DFT results

Within PBEsol, a neutral Se-on-Ga antisite (next to 1 Al, 2 S and 1 Se) in a sheet of AlGa5Se3S3 (36-atom cell) is found to have a thickness excluding van der Waals radii of 3.816 Å, an avg. 1NN radial relaxation around the defect (+ outward, − inward) of 0.193 Å and a maximum host-atom displacement Δr$_{max}$ of 0.619 Å.

Within LDA, Nb6CdIn (space group Pm-3) is found to have a cell volume per atom of 17.5 A^3/atom.

A two-dimensional (2D) nanosheet of Sb$_2$SeTe$_2$ (space group R3m, #160) (1 layer) was studied in r2SCAN+D4 (remark: doubtful), where its ionisation energy equals 5.58 eV.

A neutral Si vacancy defect ($\mathrm{v_{Si}}$) in O$_7$ScSi$_2$Y (space group C2, #5) (33-atom cell) was studied in LDA, where its avg. 1NN radial relaxation around the defect (+ outward, − inward) equals -0.221 Å and its maximum host-atom displacement Δr$_{max}$ equals 1.375 Å.

A neutral Ge-on-Si antisite ($\mathrm{Ge_{Si}}$) (next to 4 C) in ordered Ge$_{0.5}$SiSn$_{0.5}$C (space group P3m1, #156) (24-atom cell) was studied in PBE, where its electronic DOS in a window of about ±0.4 eV centered on the Fermi energy equals 0.114 states/eV per atom.

Within PBE, the (11$\bar{2}$0) rhombohedral GaLaO$_3$ surface (space group R$\bar{3}$c, #167) (11.2 Å film) is found to have a conduction band minimum below the vacuum level of 3.52 eV.

Within r2SCAN, a Pb atom occupying a Sn lattice site ($\mathrm{Pb_{Sn}}$) in Ba$_2$TiSnO$_6$ (barium titanium tin oxide) (space group Fm$\bar{3}$m, #225) (1 in 4) is found to have a calculated maximum gap around the Fermi energy of 2.059 eV and a calculated highest occupied to lowest unoccupied eigenvalue gap of 2.059 eV.

Within LDA, the (10$\bar{1}$0) surface plane of Co$_2$NiSi$_6$ (cobalt nickel silicide) (space group P$\bar{3}$m1, #164) (6.5 Å film) is found to have a work function Φ of 5.09 eV.

The neutral Al self-interstitial ($\mathrm{Al_{i}}$) in α-AlF$_3$ (space group R$\bar{3}$c, #167) (32-atom cell) was studied in r2SCAN+rVV10, where its net μ$_{spin}$ per cell equals 1 Bohr magnetons and its highest spin magnetic moment among all atomic sites equals 0.116 Bohr magnetons.

Within PBEsol, the (100) surface plane of BiAs (bismuth arsenide) (space group C2/m, #12) (14.4 Å film) is found to have an electronic DOS in a window of about ±0.2 eV centered on the Fermi energy of 0.159 states/eV per atom.

Within r2SCAN, a neutral Ta vacancy defect ($\mathrm{v_{Ta}}$) in TaWN$_2$ (tantalum tungsten nitride) (space group Pmm2, #25) (32-atom cell, from the pure elements) is found to have an E$_{form}$ of -0.40 eV.

Within PBE+D4, a neutral Ga vacancy in In3GaSe3S (space group P3m1) (32-atom cell) is found to have a highest spin magnetic moment among all atomic sites of 0.078 Bohr magnetons.